DFT results

r2SCAN run on SnSi5C3Ge3 (Cm, No. 8), substitutional phosphorus impurity at the germanium site (site 2 of 3), dopant: P, 8.33% finished: density of states within about 0.4 eV of the Fermi level = 0.113 states/eV per atom
PBE+D3(BJ) run on sudovikovite (PtSe2), neutral platinum monovacancy, biaxially strained by +1.5% in the (0001) plane, cell of 27 atoms (remark: doubtful: the average over energy may be far from the value at the Fermi level itself, and can even change the other way) finished: density of states within about 0.4 eV of the Fermi level = 0.298 states/eV per atom
LDA run on Ir5Ru3 (Amm2, No. 38) finished: density of states within about 0.4 eV of the Fermi level = 1.033 states/eV per atom
r2SCAN run on AlBSb2 (R3m), neutral Sb vacancy (next to 3 Al and 1 B), 28-atom cell finished: density of states within about 0.4 eV of the Fermi level = 0.186 states/eV per atom
r2SCAN run on CoLiAs (P4/nmm, No. 129), substitutional gallium impurity at the lithium site, dopant: Ga, 25% finished: density of states within about 0.4 eV of the Fermi level = 0.496 states/eV per atom, spin polarisation near the Fermi level = 14.59 %, net spin moment of the cell = 2.623 μB, largest spin moment on one atom = 0.671 μB
r²SCAN+rVV10 run on β1-NiZn (P4/mmm), neutral Zn-on-Ni antisite, 32-atom cell finished: density of states within about 0.4 eV of the Fermi level = 0.353 states/eV per atom
r2SCAN run on Ni3CoSi8 (Cmmm, No. 65) finished: density of states within about 0.4 eV of the Fermi level = 0.166 states/eV per atom
PBE run on AlHf6SiC4 (P-6m2, No. 187) finished: density of states within about 0.4 eV of the Fermi level = 0.257 states/eV per atom